First-principles data

4H-SiC(112̄0), clean before adsorbing 1.9 F nm⁻², A = 1.07 nm² per surface cell | r2SCAN+rVV10 (remark: from a provisional projection) | initial mean ICOHP of intact Si–C backbonds, surface Si later bonded to 1 added F: -8.46 eV | ⟨ICOHP⟩ of intact Si–C backbonds, after modification, surface Si with 1 added F: -7.64 eV